Calculated properties

According to PET-OMat-S (machine-learned potential), TiIrGa5 (space group P4/mmm) has an elastic stiffness c44 of 41.36 GPa, a polycrystalline Poisson's ratio ν (Hill average) of 0.338, an isotropic aggregate VP of 4.291 km/s, a polycrystalline shear wave velocity of 2.125 km/s and a Debye temperature ΘD from the average sound velocity of 277.7 K.
At the PBEsol level, Fe2AlB2 (space group Cmmm) (+1.8% shear, axes [100] and [001]) shows a mean NN distance of 1.990 Å, a smallest first-neighbour distance of boron of 1.743 Å and a longest B–X distance (X = first-shell neighbor) of 1.743 Å.
At the r²SCAN50 level, MgZnBi4Se8 (space group R3m) shows a calculated Eg (direct) of 3.644 eV.
At the PET-OMat-S (machine-learned potential) level, HgCd6S7 (space group R3m) shows a mean atomic volume of 26.3 A^3/atom.